| Compound | Symmetry | Functional | Result |
|---|---|---|---|
| ZrTi2Pt3GeSi2 | Cm | PET-OMat-S (machine-learned potential) | highest zone-centre vibration of the computed cell 338.3 cm⁻¹; energy of mixing from Ti3Pt3GeSi2 and Zr3Pt3GeSi2 in the Imm2 structure 10.32 meV/atom |
| fluorite-type BaF2 | - | DFT (r2SCAN) | highest zone-centre vibration of the computed cell 244.5 cm⁻¹ |
| CsGaS2 | I4/mcm, tetragonal | DFT (PBEsol) | highest zone-centre vibration of the computed cell 361.9 cm⁻¹ |
| H4LiNa3Se4 | P1, triclinic | DFT (r2SCAN) | highest zone-centre vibration of the computed cell 2389 cm⁻¹; energy of mixing from LiHSe and NaHSe in the Cc structure 6.277 meV/atom |
| F5NaORb2Ti | I4mm, tetragonal | DFT (r2SCAN) | highest zone-centre vibration of the computed cell 878.2 cm⁻¹ |
| Br2ClSc | C2/m, monoclinic | HSE06+D3 | highest zone-centre vibration of the computed cell 330.0 cm⁻¹ |
| Ba2La4O7S | R3m, rhombohedral | DFT (r2SCAN) | highest zone-centre vibration of the computed cell 464.4 cm⁻¹ |
| Rh2O3(II)-type Al2O3 | - | r2SCAN+D4 | highest zone-centre vibration of the computed cell 821.7 cm⁻¹ |
| Ag2PdPt3S6 | C2/m, monoclinic | DFT (r2SCAN) | highest zone-centre vibration of the computed cell 357.7 cm⁻¹; energy of mixing from Pd2AgS3 and Pt2AgS3 in the P-3m1 structure -4.525 meV/atom |
| AlSe2 | P-1, triclinic | DFT (LDA) | highest zone-centre vibration of the computed cell 453.9 cm⁻¹ |
| MgY2 | P4/mmm, tetragonal | PET-OMat-S (machine-learned potential) | highest zone-centre vibration of the computed cell 215.3 cm⁻¹ |
| Ba2BiSbO6 | C2/m | SevenNet-l3i5 (machine-learned potential) | highest zone-centre vibration of the computed cell 663.5 cm⁻¹; energy of mixing from BaBiO3 and BaSbO3 in the P-1 structure -117.4 meV/atom |